Computed values

PBEsol predicts that the potassium calcium scandium fluoride KCaScF6 [P-6] (remark: doubtful) has an electron band mass of 7.07 m_e.
HSE06 predicts that Na2SnCl5F [Cm] has an electron band mass of 0.59 m_e.
MGGAC gives GaInS2 [R3m] an electron band mass of 0.40 m_e.
r2SCAN+D3(BJ) gives Sb3GaSe2S2Te2 [Cm] (remark: doubtful) an electron band mass of 0.41 m_e.
mBEEF predicts that the copper silver aluminum bromide CuAgAl2Br8 [C2] has an electron band mass of 0.44 m_e.
r2SCAN+D3(BJ) predicts that the gold gallium sulfide AuGaS2 [I-42m] has an electron band mass of 1.02 m_e.
mTASK gives the magnesium tantalum oxide Mg2Ta2O7 [C2/m] an electron band mass of 2.15 m_e.
r2SCAN predicts that Mg3BeH4F4 [C2] has an electron band mass of 0.95 m_e.
mBJ predicts that potassium azide [R-3m] has an electron band mass of 1.80 m_e.
TM gives Al4AsSb3 [P-4m2] an electron band mass of 0.23 m_e.
HSE06 gives Zn2SnSiSbAs3 [P1] an electron band mass of 0.07 m_e.
PBEsol gives the cadmium mercury zinc telluride Cd3HgZn2Te6 [P3m1] (remark: doubtful: the gap is so narrow that the bands may be inverted) an electron band mass of 0.03 m_e.
HSE06 gives MgZn3F8 [Immm] an electron band mass of 0.48 m_e.
TASK predicts that LaHfSbO6 [P312] has an electron band mass of 0.74 m_e.
PBEsol gives SnSi2Ge2 [Cm] (remark: doubtful: the gap is so narrow that the bands may be inverted) an electron band mass of 0.22 m_e.
HISS predicts that Al3BAs2P2 [Fmm2] has an electron band mass of 0.32 m_e.
HISS predicts that AgCuAl2S2Te2 [C2] has an electron band mass of 0.26 m_e.
HSE06 gives the barium cadmium bismuth arsenide Ba4Cd2Bi3As [Cm] an electron band mass of 0.09 m_e.
r2SCAN gives Pb4S3Se [R3m] an electron band mass of 0.65 m_e.
PBEsol gives the potassium yttrium iron oxide KY2FeO6 [R-3] (remark: doubtful) an electron band mass of 2.46 m_e.
PBEsol gives NaScS2 [R3m] an electron band mass of 0.82 m_e.
PBEsol gives Li2TiF6 [P-31m] (remark: doubtful) an electron band mass of 8.96 m_e.
mBJ gives CdHg2Zn2S5 [R3m] an electron band mass of 0.21 m_e.
GLLB-SC predicts that SrSeS [Cmcm] has an electron band mass of 0.54 m_e.
HSE06 predicts that Cu2HgTiSSe3 [Cm] (remark: doubtful) has an electron band mass of 0.64 m_e.
PBEsol gives the lithium silver bismuth fluoride Li2AgBiF6 [R3] an electron band mass of 0.86 m_e.
HLE16 gives the lutetium copper oxide LuCuO2 [P6_3/mmc] an electron band mass of 0.67 m_e.
r2SCAN+D3(BJ)+SOC predicts that the potassium zinc aluminum sulfide KZn2AlS4 [I-42m] has an electron band mass of 0.23 m_e.
r2SCAN-L predicts that Cd3ZnSe3Te [P3m1] has an electron band mass of 0.10 m_e.
AK13 gives the tin silicide SnSi5 [Imm2] (remark: doubtful) an electron band mass of 0.33 m_e.
LDA gives Sc2B2O4SeS [Cm] an electron band mass of 1.41 m_e.
LDA predicts that CdIn2SiAs2P2 [Fmm2] has an electron band mass of 0.06 m_e.